Calculated properties

| formula | system | functional | remark | result |
|---|---|---|---|---|
| a-InGaZnO (In:Ga:Zn = 1:1:2) | In atom (neighbours O at 2.14, 2.16, 2.19, 2.24 and 2.46 Å; H at 1.87 Å; nearest metal Zn at 2.97 Å; 1.87 Å from the defect) at an O vacancy holding one H (charge 0; as H on metal; the missing O was bonded to 3 In and 1 Zn; nearest metals Zn at 1.9 Å, In at 2.0 Å, In at 2.3 Å, In at 2.6 Å and Zn at 3.7 Å) | HSE06 on r2SCAN geometries | a learned potential made the glass; it may ionize in a larger cell; this form is never the stable one in HSE06 | net s spin on the atom (in its PAW sphere) 0.044 electrons; net p spin on the atom (in its PAW sphere) 0.029 electrons; net d spin on the atom (in its PAW sphere) 0.006 electrons |
| the reaction CH3N(CH)CHC(CH2)O* → CH3NCHC(CH2)O* + CH* on Ni/Si-terminated NiSi(010) (axes b < a < c) | - | harmonic transition-state theory on r2SCAN+rVV10//rev-vdW-DF2 | the same calculation in rev-vdW-DF2 missed its lab check on barriers | log10 of the forward rate constant in s⁻¹ (200 °C) 0.5; log10 of the forward rate constant in s⁻¹ (300 °C) 2.6; log10 of the forward rate constant in s⁻¹ (400 °C) 4.1; log10 of the backward rate constant in s⁻¹ (300 °C, per site at unit coverages) -5.8 |